crystal  space group  system  theory  result
NbWSnS$_{6}$  Cm  two-dimensional (2D) nanosheet, 1L nanosheet  r²SCAN+D3(BJ)  ΔE$_{f}$ -0.7 eV atom⁻¹
MnFe$_{2}$Co$_{3}$  Cmmm  -  GGA-PBEsol  average volume per atom 11 Å3/atom
Ag$_{8}$Cu (010)  P$\bar{1}$  9.7 Å slab  SevenNet-0 (machine-learned potential)  surface energy σ 0.9 J/m2
H$_{2}$MnOCl$_{2}$ (100)  Pnma  4.4 Å slab  PBEsol+SOC  largest local magnetic moment (spin contribution) 4.457 Bohr magnetons; largest magnitude of the atomic orbital moment μ$_{L}$ 0.002 Bohr magnetons